Computed values

vdW-DF-cx run on AuCuSn2 (P-1), As substituting for Sn (site 3 of 3), 1 in 12 finished: density of states within about 0.4 eV of the Fermi level = 0.371 states/eV per atom
PET-MAD-S 1.6 (machine-learned potential) run on orthorhombic Mg2RuH4 (#63), magnesium-site sodium (Na_Mg), 1 in 16 finished: substitution energy = 0.90 eV
hybrid DFT (HSE06) run on hexagonal Hf4ZnInN2 (#187), neutral hafnium-site vacancy (V_Hf) (site 2 of 2), 32-atom cell, from the pure elements (remark: doubtful: it includes the strain energy of another functional's geometry) finished: defect formation energy = 3.42 eV
SevenNet-l3i5 (machine-learned potential) run on K2CuCoH6 (P-3m1) finished: elastic constant C44 = 8.15 GPa, Poisson's ratio (Hill average) = 0.262, longitudinal speed of sound in a polycrystal = 4.072 km/s, transverse speed of sound in a polycrystal = 2.312 km/s, elastic Debye temperature = 326.8 K
hybrid DFT (HSE06) run on tetragonal NbRuPt2 (#123) finished: elastic constant C33 = 467.3 GPa, elastic constant C44 = 190.4 GPa, Poisson's ratio (Hill average) = 0.273
DFT (r2SCAN) run on tetragonal MgSc2Au2(100) surface (#127), 15.3 Å film finished: surface energy = 1.53 J/m2
DFT (r2SCAN) run on Ca2Ag (I4/mmm), Li substituting for Ag, 1 in 9 finished: density of states within about 0.4 eV of the Fermi level = 0.818 states/eV per atom
OFR2 run on cubic Fe2Al3Si (#227), aluminum-site germanium (Ge_Al), 1 in 12 finished: density of states within about 0.4 eV of the Fermi level = 0.560 states/eV per atom